First-principles data

Calculations on the reaction Si-H + H2 → Si-H + H2 of one molecule with one Si-H bond in Si$_{40}$C$_{44}$H$_{60}$ model of a-SiC:H at 42 at% H (at one 1.49 Å bond picked for a low transition state, with the attacked Si bonded to 1 H and 3 C, and the leaving H to 1 Si, with the molecule beside it, before it reacts) with r2SCAN+rVV10 (remark: the glass is a bond-switching model) yield a leaving-group distance d(Si–H_lg) at the attacked Si of 1.49 angstrom, a Si(attacked)–H(attacking, from the molecule) distance of 3.29 angstrom, a distance between the attacking H of the molecule and the transferred H of 0.75 angstrom and a separation between the leaving and transferred hydrogen atoms of 2.18 angstrom.